Simulation summary

compound & symmetry & method & remark & result \\
\hline
Fr2NaGdF6 & Fm-3m, #225 & r2SCAN meta-GGA & - & magnitude of m_s(Gd) with SOC 6.81 Bohr magnetons; total spin mag. moment incl. SO coupling 6.97 μB per formula unit \\
Rb4H2BrCl & P2/m & r²SCAN+rVV10 & - & hole effective mass along b 7.2 m₀; hole effective mass at 6° from the a axis 16 m₀ \\
CaEu2TaO6 & P21/c & r2SCAN meta-GGA & - & density of states at the Fermi level 1.04 per eV per atom \\
La6Rh2N & P21/c & r2SCAN meta-GGA & - & volume per atom 27.9 A^3/atom \\
ErNiAl2 & Cmcm & r2SCAN meta-GGA & - & compression modulus 102 GPa \\
Rh2ZrSi & Cmcm, #63 & r2SCAN meta-GGA & metallic, and in good metals electrons carry most of the heat & electronic contribution to the thermal conductivity (WF law, PBEsol, 300 K) 19 W/m-K; ratio of bulk to shear moduli (K/G) 2.81; longitudinal wave velocity 5.94 km s⁻¹; transverse elastic wave velocity v_t 2.92 km s⁻¹; mean sound velocity v_m 3.28 km s⁻¹; T_D 393 K; theoretical minimum κ_L 1.1 W/m-K \\
Zr5TiIn3 & P63/mcm, #193 & r2SCAN meta-GGA & - & minimum zirconium–indium bond distance d_min 2.89 Å; minimum Ti–Ti interatomic distance 3.01 Å; minimum Zr–Zr interatomic distance 3.01 Å \\
Y4SnC2Bi & P-6m2 & r2SCAN meta-GGA & - & real permittivity ε′ at 633 nm -0.96; absorptive part ε_2 of the complex permittivity for 633 nm light 14 \\
Ca5Sb3 & P63/mcm, #193 & r²SCAN+rVV10 & - & Ca 3d partial density of states at the Fermi level per eV per Ca atom 0.092; Sb 5s partial density of states at the Fermi level per eV per Sb atom 0.004; Sb 5p partial density of states at the Fermi level per eV per Sb atom 0.017 \\
TaVMn2Fe2Ge2 & P-4m2, #115 & r2SCAN meta-GGA & - & minimum manganese–germanium bond distance d_min 2.64 Å; minimum vanadium–manganese bond distance d_min 2.64 Å; minimum vanadium–iron bond distance d_min 2.65 Å; minimum tantalum–germanium bond distance d_min 2.67 Å \\
Sc2AlGe2 & P4/mbm, #127 & r2SCAN meta-GGA & - & ρλ figure of merit along the worst transport axis 26.4 ×10⁻¹⁶ Ω m² \\
Bi3IrO7 & P-1, #2 & HSE06 hybrid DFT & - & max. abs. magnetic moment per Ir atom (within atomic spheres) 0.77 Bohr magnetons; max. abs. magnetic moment per O atom (within atomic spheres) 0.19 Bohr magnetons \\